Computed values

r2SCAN+U+rVV10 gives CsWCl6 (space group R-3) an effective hole mass parallel to the ab plane of 39 m_e and a hole mass parallel to the c-axis of 47 m_e.
r2SCAN gives Ca$_4$GaSb (space group Pnma) a hole effective mass along the b axis of 0.18 m_e and an a-axis hole effective mass of 22 m_e.
r2SCAN predicts that Y2H4S (space group R-3m) has an effective hole mass parallel to the ab plane of 0.11 m_e and a hole mass parallel to the c-axis of 1.6 m_e.
r2SCAN gives Cs$_2$U$_2$W$_2$O$_{13}$ (space group P-1) a hole effective mass m$_h$* at 10° to the [01−1] axis of 4.2 m_e and a hole effective mass m$_h$* at 14° to the [011] axis of 6.3 m_e.
r2SCAN gives HfTi$_2$Ni$_4$Sb$_4$ (space group I-42m) an effective hole mass parallel to the ab plane of 1.1 m_e and a hole mass parallel to the c-axis of 1.2 m_e.
r2SCAN+rVV10 gives Ca6Bi3P (space group C2/m) a hole effective mass along the b axis of 1.9 m_e, an effective mass of holes at 4° to the bc-plane normal of 2.1 m_e and an effective mass of holes at 4° to the c-axis of 4.5 m_e.
r2SCAN+rVV10 gives C$_{14}$H$_{42}$CdN$_4$O$_{16}$ (space group C2) a hole effective mass along the b axis of 4.1 m_e and an a-axis hole effective mass of 4.2 m_e.
r2SCAN predicts that Ca3UN4 (space group P2/c) has a hole effective mass along the b axis of 5.5 m_e, a hole mass 8° off the ab-plane normal of 7.5 m_e and a m* of holes at 8° from the a-axis of 18 m_e.
r2SCAN+rVV10 predicts that Rb$_4$NpPu$_3$Te$_8$ (space group R-3m) has an effective hole mass parallel to the ab plane of 0.80 m_e and a hole mass parallel to the c-axis of 17 m_e.
r2SCAN+rVV10 predicts that C$_{15}$H$_{15}$NO$_3$S (space group P-1) has an effective hole mass along a direction 8 degrees from the crystallographic b axis of 4.8 m_e and a m* of holes at 14° from the a-axis of 29 m_e.
r2SCAN predicts that Tl$_2$Rh$_2$SnO$_6$ (space group C2/m) has a hole effective mass along the b axis of 2.6 m_e, a hole effective mass m$_h$* at 7° to the [10−1] axis of 4.3 m_e and a hole effective mass m$_h$* at 19° to the [101] axis of 4.9 m_e.
r2SCAN predicts that Na2CaMg(PO4)2 (space group P21/c) has a m$_h$* (⊥ bc plane) of 9.4 m_e, a hole effective mass along the b axis of 19 m_e and a hole mass parallel to the c-axis of 49 m_e.
r2SCAN gives Lu$_2$O$_2$(O$_2$) (space group C2/m) a m$_h$* (⊥ bc plane) of 1.2 m_e, a hole effective mass along the b axis of 2.6 m_e and a hole mass parallel to the c-axis of 5.7 m_e.
r2SCAN gives CsTl(SO4)2 (space group P-3) an effective hole mass parallel to the ab plane of 6.4 m_e and a hole mass parallel to the c-axis of 4.5 m_e.
r2SCAN predicts that Na$_3$Sc$_3$RuO$_8$ (space group R-3m) has an effective hole mass parallel to the ab plane of 4.5 m_e and a hole mass parallel to the c-axis of 8.8 m_e.
r2SCAN+rVV10 gives BSeF (space group P2$_1$/m) a hole effective mass m$_h$* at 2° to the [101] axis of 0.43 m_e, a hole effective mass along the b axis of 0.67 m_e and a hole effective mass m$_h$* at 11° to the [10−1] axis of 5.7 m_e.